## AlLiTe2 in P3m1, no. 156
r2SCAN results
average volume per atom: 26.6 Å³/atom